Computed values

At the r2SCAN level, Fe on Al's site in YAG (Y3Al5O12) (space group Ia-3d) (on the 24d site with 4 O neighbours at a mean 1.77 Å) shows a net atomic charge of Fe from Bader analysis, defect charge state +3 of 1.88 e, a net atomic charge of Fe from Bader analysis, defect charge state +2 of 1.86 e, a net atomic charge of Fe from Bader analysis, defect charge state +1 of 1.81 e, a net atomic charge of Fe from Bader analysis, defect charge state 0 of 1.73 e, a net atomic charge of Fe from Bader analysis, defect charge state -1 of 1.35 e and a net atomic charge of Fe from Bader analysis, defect charge state -2 of 1.02 e.

According to r2SCAN, interstitial Fe in InAl3P4 (space group P-43m) (an ordered alloy) has a net atomic charge of Fe from Bader analysis, defect charge state +3 of 0.84 e, a net atomic charge of Fe from Bader analysis, defect charge state +2 of 0.70 e, a net atomic charge of Fe from Bader analysis, defect charge state +1 of 0.42 e and a net atomic charge of Fe from Bader analysis, defect charge state 0 of -0.02 e.